DFT results

- RhRu6 (C2/m, #12): DFT (r2SCAN) atomic volume 14 Å3/atom